Calculated properties

At the GGA-PBEsol level, Co5PdGe3 [Amm2] shows an E_form of -0.1 eV/atom.